We ran r2SCAN + Boltzmann transport with a constant mean free path on EuGe2-type BaSi$_2$ (r2SCAN-optimized geometry) (remark: not checked against measurements) and found that its Δρ$_⊥$/ρ$_0$ (orbital, averaged over three axes, Bλ = 100 T·nm) is 1.3 %, its Δρ$_⊥$/ρ$_0$ (orbital, averaged over three axes, Bλ = 1000 T·nm) is 46 %, its orbital LMR at B × MFP = 100 T nm (mean of three axes) is 0.82 % and its orbital LMR at B × MFP = 1000 T nm (mean of three axes) is 25 %.
When the reaction O-H* + Mo(C6H6)2 → O-Mo(C6H6)(C6H6·H)* on hydroxylated monoclinic ZrO2(-111), with 4.5 bridging OH per nm² (1.33 nm² cell) is calculated with HSE06-D3(BJ)//r2SCAN+rVV10 (remark: r2SCAN+rVV10 missed its lab check on barriers; a lower path may exist; from a constrained structure, not a true saddle), the surface reaction barrier starting from the adsorbed state is 2.91 eV.
We ran r2SCAN meta-GGA on an O atom (bonded to 1 In, 1 Ga and 1 Zn; 3.63 Å from the defect) at interstitial H (charge -1; as a hydroxyl; nearest metals Zn at 2.4 Å, Zn at 2.4 Å, Zn at 2.4 Å, Zn at 2.9 Å and Zn at 3.0 Å) in InGaZnO$_4$ in the amorphous phase (remark: not checked against measurements; a learned potential made the glass; metals trap two of the electrons, and in HSE06 such forms are almost never as stable as charge +1; includes a lasting rearrangement of the glass; without the cell's charged background, about 0.2 eV higher per unit of positive charge; with the core hole its sign may differ) and found that its initial-state O 1s core-level binding energy shift relative to the O average in the defect-free film is -0.96 eV and its defect-induced initial-state shift in the O 1s binding energy of the same atom is -0.39 eV.
When a Si monovacancy (V$_\text{Si}$) in zinc-blende SiGe (ordered-alloy cell, N↑ − N↓ equivalent to 2 μB with defect charge -2 and 1 μB with defect charge -3) is calculated with HISS + one-dimensional multiphonon theory with HSE06 coupling (remark: the spin is unsure; one charge would lose its carrier to a band; the carrier changes its orbital on the way; such values missed their lab check badly, and real capture can be far faster), the direct nonradiative multiphonon electron capture cross section at T = 300 K, initial charge state -2 is 3.4e-19 cm².
When polar orthorhombic (Pca2_1) Hf$_{0.5}$Zr$_{0.5}$O$_2$, Al on 12.5% of cation sites, Ti on 6.25% of cation sites, compensating O vacancies on 3.12% of O sites (stress-free, one SQS (Hf$_{13}$Zr$_{13}$Al$_4$Ti$_2$O$_{62}$), homogeneous switching, polar layers become spacers and spacers become polar) is calculated with DFT (PBEsol) (remark: the same calculation in r2SCAN+rVV10 missed its lab check; a more distorted form of the stress-free polar phase is lower; real films switch at far lower fields), the intrinsic coercive field for forward switching, from the steepest slope of the energy path is 10.8 MV/cm and the intrinsic switching field from the maximum slope of the energy path, backward is 7.0 MV/cm.
We ran r2SCAN + defect scattering theory on a Ta atom occupying a Si lattice site (Ta$_\text{Si}$) in TiSi$_2$ in Fddd (a < b < c axis setting) (remark: not checked against measurements) and found that its average residual resistivity per at.% over crystal directions, dilute limit is 28.8 μΩ cm per at.%, its a-axis residual resistivity per atomic percent in the dilute limit is 28.0 μΩ cm per at.%, its b-axis residual resistivity per atomic percent in the dilute limit is 28.9 μΩ cm per at.% and its c-axis residual resistivity per atomic percent in the dilute limit is 29.4 μΩ cm per at.%.
We ran PBEsol on HSE06 geometries on a native O interstitial (O$_\text{i}$) in rutile SnO$_2$ in P4$_2$/mnm (charge +1, spin 1/2, about C1 symmetry, nucleus: Sn with 6 O at 2.04 to 2.09 Å, 3.41 Å from the atom with the most spin) and found that its ∫(ρ↑ − ρ↓) dV over the atom's Voronoi cell is 0.000 electrons.
When the reaction Ru(acac)2(CO)* → Ru(acac)(CO)* + acac* on Ru(10-11) (acac: acetylacetonate) is calculated with harmonic transition-state theory on r2SCAN+rVV10//rev-vdW-DF2 (remark: the same calculation in rev-vdW-DF2 missed its lab check on barriers; the barrier may be too low, as DFT didn't follow the whole path), the log10 of the rate constant of the forward reaction in s⁻¹ at 200 °C is 6.8, the log10 of the rate constant of the forward reaction in s⁻¹ at 300 °C is 8.0, the log10 of the rate constant of the forward reaction in s⁻¹ at 400 °C is 8.8 and the log₁₀(k_−1/s⁻¹), reverse step, per site with θ = 1 for each reacting adsorbate, T = 300 °C is 0.7.
We ran DFT (PBEsol) on the band of the Si-O stretch of OH bonded to Si (mixed with the bend of OH bonded to Si; motion of the slab's own bonds; the higher in wavenumber of 2 such; one mode per cell) at the reacting site after the step O-H* + HfCl4 → O-HfCl3* + HCl on a-SiO$_2$ surface at a coverage of 4.1 OH/nm² (1.5 nm² per periodic cell) (remark: one small patch, and a learned potential made the glass; the product may have lower forms) and found that its mean bond distance of the stretching bonds is 1.599 Å.
We ran ωB97M-V/C-PCM//B3LYP-D4 on Ga–N bond cleavage in Ga(OH)$_2$(H$_2$O)-NHGa(OH)$_2$(H$_2$O) (a cluster model of GaN) by OH⁻ in aqueous solution (hydrolysis in 1 M etchant with 3 extra explicit solvent waters) (remark: this method missed its lab check; the metal has fewer neighbors than in many solids, so may react far more easily than its film; the metal may hold too few waters; ωB97M-V's barriers on metals are below measured ones; forms with a further bridge, which can be much lower, were left out) and found that its ΔG‡(25 °C, largest rise from reactants or any earlier minimum) is 59.6 kJ mol⁻¹ and its base-10 logarithm of the per-bond Eyring rate in s⁻¹ at 25 °C and an etchant concentration of 1 mol L⁻¹ is 2.4.
When one triplet O2 molecule in PSG with a 1:8 P:Si atomic ratio (modeled as Si$_{32}$P$_4$O$_{74}$) (energetically preferred site in one glass model, centered 3.21 Å from the nearest atom of the unperturbed network, closest approach O–O at 3.22 Å) is calculated with r2SCAN+rVV10 (remark: not checked against measurements; the glass is a bond-switching model; the search can miss sites where the gas takes an electron or reacts), the insertion energy (from the gas phase, negative when bound) is -0.35 eV and the zero-point vibrational energy (ZPVE) correction to the solution energy is 0.02 eV.
When a (110) superlattice of rutile TiO2 and ZrO2 (2 and 1 cation planes in turn, stress-free, space group P-1, the ideal rutile cell's axes a ≤ b) is calculated with PBEsol on r2SCAN+rVV10 geometries (remark: not checked against measurements; the rutile cell can't hold a distortion that may lower it), the mean Born effective charge Z*$_{aa}$ of O is -2.77 e, the average Born effective charge of O along the b axis is -2.75 e and the average Born effective charge of O along the c axis is -3.37 e.